cubic potassium aluminate | an optimally tuned hybrid (PBE-based) | excess of the minimum direct energy gap over E<sub>g</sub> as predicted by the optimally tuned hybrid 0.00 eV | optimally tuned α<sub>SR</sub> 35.0 % | spread of the Wannier function used for tuning 2.06 Å²
NiGeF<sub>6</sub> (space group No. 148), (01-12)-oriented surface | DFT (r2SCAN) | E<sub>surf</sub> 0.5 J m⁻²
ScB3O6 (space group Ibam), (010) surface | DFT (r2SCAN) | E<sub>surf</sub> 0.5 J m⁻²
ZnCu<sub>2</sub>GeTeS<sub>3</sub> (space group No. 8), temperature: 900, carriers: electrons, doping: 19 | r2SCAN's bands with HSE06's correction to the gap (with spin-orbit coupling) | calculated E<sub>gap</sub> with SO coupling 1.16 eV